Formula & Space group & Method & Remark & ΔE_mix vs. I4̄m2 In₂GaAl₂N₅ and I4̄m2 Sc₂GaAl₂N₅ [meV atom⁻¹] \\
\hline
Al₂GaInScN₅ & C222₁, no. 20 & AM05 & doubtful: it includes the strain energy of another functional's geometry & -9.408 \\